gas-phase oxidative addition of N$_{2}$H$_{4}$ to Rh(CH$_{2}$CHCH$_{2}$)(CO)$_{2}$ to form Rh(CH$_{2}$CHCH$_{2}$)(NH$_{2}$)$_{2}$(CO)$_{2}$ / transition-state theory with Eckart tunneling on CCSD(T)//ωB97X-D3(BJ) (remark: the same calculation in ωB97M-V missed its lab check on rates; spin-contaminated; may be far slower at low pressure; its basis overbinds saddles with such heavy atoms, so the barrier is probably too low) / log10 of the high-pressure-limit rate constant (cm³ molecule⁻¹ s⁻¹) at 100 °C: -38.9 / log10 of the high-pressure-limit rate constant (cm³ molecule⁻¹ s⁻¹) at 200 °C: -33.7 / log10 of the high-pressure-limit rate constant (cm³ molecule⁻¹ s⁻¹) at 300 °C: -30.3 / log10 of the high-pressure-limit rate constant (cm³ molecule⁻¹ s⁻¹) at 400 °C: -27.9